* Ba<sub>2</sub>Mg<sub>3</sub>In<sub>4</sub>Al in P-4m2: r2SCAN meta-GGA n(Ba 5p) per atom summed over filled states 6.0, centroid of the occupied Ba 5p PDOS (E<sub>F</sub> = 0) -13.80 eV, n(In 5s) per atom summed over filled states 1.4, centroid of the occupied In 5s PDOS (E<sub>F</sub> = 0) -5.36 eV, n(In 5p) per atom summed over filled states 3.0, centroid of the occupied In 5p PDOS (E<sub>F</sub> = 0) -1.80 eV
* ordered Ba<sub>0.5</sub>Sr<sub>0.5</sub>In in Pmm2: r2SCAN meta-GGA n(Ba 5p) per atom summed over filled states 5.9, centroid of the occupied Ba 5p PDOS (E<sub>F</sub> = 0) -14.04 eV, n(In 5s) per atom summed over filled states 1.6, centroid of the occupied In 5s PDOS (E<sub>F</sub> = 0) -5.11 eV, n(In 5p) per atom summed over filled states 2.7, centroid of the occupied In 5p PDOS (E<sub>F</sub> = 0) -1.29 eV